Q: What does a calculation of the electrons' pair interaction (RPA screening on LDA's bands) give for intermetallic MgZrNi4 (F-43m, #216)?
A: The dimensionless screened Coulomb repulsion μ is 0.20.